α-cristobalite SiO2(101) surface with 4.9 NH2/nm², band of the C-C stretch of CH3 bonded to C (mixed with the N-C stretch of CH3 bonded to N; 2 modes per cell) at the reacting site after the step N-H* + Hf(NEtMe)4 → N-Hf(NEtMe)3* + HNEtMe, supercell cross-section 1.6 nm² by PBEsol (remark: such values missed their lab check in r2SCAN+rVV10; one of several forms of this termination; the product may have lower forms) -> intensity-weighted mean harmonic frequency 1005 cm^-1
adsorbate-free Si(001)-(2x1), band of the Si-H stretch of SiH bonded to three Si (one mode per cell) at the reacting site after the step SiH3CH3(g) → SiH2CH3* + H* (at the two atoms of one dimer (bare Si and bare Si)), supercell cross-section 2.4 nm² by r2SCAN+rVV10 (remark: the product may have lower forms) -> harmonic frequency ω 2153 cm^-1, anharmonic wavenumber estimated from a Morse potential 2072 cm^-1, harmonic wavenumber with deuterium substituted for hydrogen 1548 cm^-1